Boltzmann equation in r2SCAN, with Au's mass set to 300 gives Cs2Rb6AuIn11 [R-3c] (temperature: 300, mass of: Au, mass: 300.0) a mean lattice thermal conductivity at 300 K by the Boltzmann equation in r2SCAN, with one element's mass changed of 0.21 W/(m K), a lattice thermal conductivity in its best direction at 300 K by the Boltzmann equation in r2SCAN, with one element's mass changed of 0.22 W/(m K), a lattice thermal conductivity in its worst direction at 300 K by the Boltzmann equation in r2SCAN, with one element's mass changed of 0.21 W/(m K), a ratio of the best direction's lattice thermal conductivity to the worst's at 300 K by the Boltzmann equation in r2SCAN, with one element's mass changed of 1.05, a mean lattice thermal conductivity with one isotope of each element at 300 K by the Boltzmann equation in r2SCAN, with one element's mass changed of 0.21 W/(m K) and a mean width of the phonons, as a share of their frequency, at 300 K by the Boltzmann equation in r2SCAN, with one element's mass changed of 5.52 %.

r2SCAN+U gives NbVO$_5$ [No. 85] a bulk modulus of 42 GPa.

r2SCAN predicts that ordered HgTe$_{0.5}$S$_{0.5}$ [No. 122] has an energy of formation of -0.2 eV per atom.

r2SCAN predicts that the (3 3 1) surface of TiV$_2$W [No. 225] has a work function of 4.0 eV.

r2SCAN+rVV10 gives the (211) surface of Ta4W3Sn [Im-3m] a work function of 4.3 eV.

HSE06 gives AgPa3N4S2 [P-3m1] a volume of 16 Å³ per atom.

PBEsol gives the (1 1 0) surface of Cu$_5$S$_2$Cl$_3$ [No. 5] (remark: perhaps lowered by a distortion) a surface energy of 0.2 J/m².

r2SCAN gives Cs$_2$GaP [No. 189] a volume of 43 Å³ per atom.